DFT results

- melt-quenched amorphous InGaZnO4 (quench rate 270 K/ps), Zn atom (bonded to 4 O; 2.39 Å from the defect) at an O vacancy (charge +2; the missing O was bonded to 1 In, 1 Ga and 1 Zn; nearest metals Ga at 1.7 Å, Zn at 2.4 Å, In at 2.9 Å, Zn at 3.1 Å and In at 3.6 Å): r2SCAN meta-GGA (remark: such values missed their lab check; a learned potential made the glass; the structure isn't a minimum in HSE06) ⁶⁷Zn quadrupolar coupling constant C_Q 23.6 MHz, quadrupolar asymmetry parameter η_Q 0.58